Calculated properties

YTi$_2$CoIr (I4mm, tetragonal) by r2SCAN -> occupation n_5d per Ir atom 8.0, centroid of the occupied Ir 5d PDOS (E$_F$ = 0) -3.30 eV
RaCa$_2$MgSi$_2$O$_8$ (P$\bar{3}$, trigonal) by r2SCAN -> occupation n_3p per Si atom 0.9, band center ε_3p − E$_{VBM}$ of occupied Si states -3.59 eV, occupation n_2p per O atom 5.3, band center ε_2p − E$_{VBM}$ of occupied O states -2.06 eV
Y$_2$RuGa$_6$ (P$\bar{3}$m1, trigonal) by r2SCAN -> occupation n_4p per Ga atom 2.1, centroid of the occupied Ga 4p PDOS (E$_F$ = 0) -3.65 eV
InPaSe$_3$ (Cmcm, orthorhombic) by r2SCAN+rVV10 -> occupation n_5s per In atom 1.8, band center ε_5s − E$_{VBM}$ of occupied In states -2.61 eV, occupation n_5p per In atom 1.0, occupation n_6d per Pa atom 2.7, occupation n_5f per Pa atom 1.6, band center ε_5f − E$_{VBM}$ of occupied Pa states -1.52 eV
La4AuIn (P21/m) by r2SCAN -> occupation n_5d per La atom 2.2, centroid of the occupied La 5d PDOS (E$_F$ = 0) -1.33 eV, occupation n_4f per La atom 0.1, centroid of the occupied La 4f PDOS (E$_F$ = 0) -1.11 eV, occupation n_5d per Au atom 9.5, centroid of the occupied Au 5d PDOS (E$_F$ = 0) -4.86 eV
Cu$_2$MgAlS$_4$ (I$\bar{4}$2m, tetragonal) by r2SCAN -> occupation n_3d per Cu atom 9.6, centroid of the occupied Cu 3d PDOS (E$_F$ = 0) -1.94 eV, occupation n_3p per Al atom 1.6, occupation n_3p per S atom 5.0, centroid of the occupied S 3p PDOS (E$_F$ = 0) -3.29 eV
MgHfPd$_2$Cu$_2$Al$_2$ (P$\bar{4}$m2, tetragonal) by r2SCAN -> occupation n_3p per Al atom 2.8, centroid of the occupied Al 3p PDOS (E$_F$ = 0) -3.24 eV
SrAlGe3 (I4mm) by r2SCAN -> occupation n_3p per Al atom 2.2, centroid of the occupied Al 3p PDOS (E$_F$ = 0) -4.26 eV, occupation n_4s per Ge atom 1.5, centroid of the occupied Ge 4s PDOS (E$_F$ = 0) -8.42 eV, occupation n_4p per Ge atom 2.9, centroid of the occupied Ge 4p PDOS (E$_F$ = 0) -3.29 eV
Fe4Ni15As (P4/mmm) by r2SCAN -> occupation n_3d per Fe atom 6.6, centroid of the occupied Fe 3d PDOS (E$_F$ = 0) -3.87 eV, occupation n_3d per Ni atom 8.8, centroid of the occupied Ni 3d PDOS (E$_F$ = 0) -2.46 eV, occupation n_4s per As atom 1.7, centroid of the occupied As 4s PDOS (E$_F$ = 0) -12.62 eV
Cs(HF)(H$_2$PO$_4$) (Pbca, orthorhombic) by r2SCAN -> occupation n_5p per Cs atom 6.0, band center ε_5p − E$_{VBM}$ of occupied Cs states -5.27 eV, occupation n_1s per H atom 0.3, band center ε_1s − E$_{VBM}$ of occupied H states -6.92 eV, occupation n_3p per P atom 1.1, band center ε_3p − E$_{VBM}$ of occupied P states -4.87 eV
Li2Ba3V2O7Cl4 (C2/m) by r2SCAN -> occupation n_3p per Cl atom 5.8, band center ε_3p − E$_{VBM}$ of occupied Cl states -1.20 eV
CrRuAs (P$\bar{6}$2m, hexagonal) by r2SCAN -> occupation n_4p per As atom 3.6, centroid of the occupied As 4p PDOS (E$_F$ = 0) -4.88 eV